Calculated properties

Calculations on Ni<sub>3</sub>PdGe<sub>2</sub>Si<sub>2</sub> in Pm (+2.4% (100) biaxial strain) with PBE+rVV10L yield a density of states within about 0.2 eV of the Fermi level of 0.336 states/eV per atom and a mean in-plane stress, positive in tension of 4.861 GPa.

With MACE-MPA-0 (machine-learned potential), we obtain for YSc2N3 in P-3m1 a shear modulus (Hill average) of 145.8 GPa, a Young's modulus (Hill average) of 347.2 GPa, an elastic constant C11 of 381.0 GPa, an elastic constant C12 of 91.43 GPa, an elastic constant C13 of 87.29 GPa and an elastic constant C33 of 390.9 GPa.

With DFT (PBE), we obtain for SnPbZn<sub>2</sub> in Pm a density of 8.196 g/cm³, a mean distance to the nearest neighbour of 2.797 Å, a lattice constant a of 4.165 Å, a lattice constant b of 4.176 Å, a lattice constant c of 5.679 Å and a β of the conventional cell of 110.5 °.

With rev-vdW-DF2, we obtain for ordered PdSe<sub>1.5</sub>S<sub>0.5</sub> in P2<sub>1</sub> a lattice constant a of 5.779 Å, a lattice constant b of 5.875 Å, a lattice constant c of 7.373 Å, a density of 6.393 g/cm³, a mean distance to the nearest neighbour of 2.357 Å and a β of the conventional cell of 90.42 °.